DFT results

Within r2SCAN+rVV10, Ba2InSbTe5 (Cmc21, no. 36) is found to have a B0 of 33 GPa.

Within r2SCAN+rVV10, AgCuZnSiTe4 (I-4, no. 82) is found to have a B0 of 55 GPa.

the neodymium beryllium chromium sulfide Nd3BeCrS7 (P63, no. 173) was studied in r2SCAN meta-GGA, where its B0 equals 62 GPa.

Mg3(AsO4)2 (P21/c, no. 14) was studied in r2SCAN meta-GGA, where its B0 equals 72 GPa.

the Y-Cu-Au compound Y5Cu4Au (P4/mmm, no. 123) was studied in r2SCAN meta-GGA, where its B0 equals 78 GPa.

Ca4NF5 (Immm, no. 71) was studied in r2SCAN meta-GGA, where its B0 equals 72 GPa.

Sc4AuC2Sb (P-6m2, no. 187) was studied in r2SCAN meta-GGA, where its B0 equals 109 GPa.

CaB2S4 (P21/c, no. 14) was studied in r2SCAN meta-GGA, where its B0 equals 51 GPa.

Within r2SCAN+rVV10, the gallium telluride GaTe (C2/m, no. 12) is found to have a B0 of 19 GPa.

Within r2SCAN meta-GGA, SrRh6GeAs3 (P-6m2) is found to have a B0 of 180 GPa.

C7H7KO6S (P-1) was studied in r2SCAN+rVV10, where its B0 equals 19 GPa.

the Ca-Mg-Au-Al compound CaMg2Au4Al (R-3m, no. 166) was studied in r2SCAN meta-GGA, where its B0 equals 68 GPa.

the Sr-Pt-In compound Sr2Pt3In4 (P-62m, no. 189) was studied in r2SCAN meta-GGA, where its B0 equals 79 GPa.

the scandium niobium sulfide ScNbS4 (C2/m, no. 12) was studied in r2SCAN+rVV10, where its B0 equals 38 GPa.

the calcium hafnium oxide Ca2Hf7O16 (R-3, no. 148) was studied in r2SCAN meta-GGA, where its B0 equals 195 GPa.

the gallium chromium molybdenum oxide GaCrMoO6 (P42nm, no. 102) was studied in r2SCAN+U, where its B0 equals 222 GPa.

Within r2SCAN meta-GGA, the Ta-W compound TaW2 (I4/mmm, no. 139) is found to have a B0 of 280 GPa.

Within r2SCAN meta-GGA, the scandium iridium silicide ScIr2Si2 (I4/mmm, no. 139) is found to have a B0 of 201 GPa.

Within r2SCAN meta-GGA, the manganese ruthenium arsenide MnRuAs2 (Pmn21, no. 31) is found to have a B0 of 119 GPa.

Within r2SCAN meta-GGA, the terbium platinum aluminum silicide Tb2PtAl6Si4 (R-3m, no. 166) is found to have a B0 of 93 GPa.

the tantalum platinum nitride Ta3PtN (Cmcm, no. 63) was studied in r2SCAN meta-GGA, where its B0 equals 278 GPa.

Within r2SCAN+rVV10, BaAgAuSnSe4 (C2, no. 5) is found to have a B0 of 34 GPa.

the silver tungsten oxide Ag2W2O7 (P-1, no. 2) was studied in r2SCAN meta-GGA, where its B0 equals 66 GPa.

Within r2SCAN meta-GGA, Ti3Ta2NbC6 (C2/m) is found to have a B0 of 294 GPa.